[DFT (r2SCAN)] Co₀.₂₅Fe₀.₇₅B in Pnma, randomly mixed alloy: formation energy = -0.2 eV/atom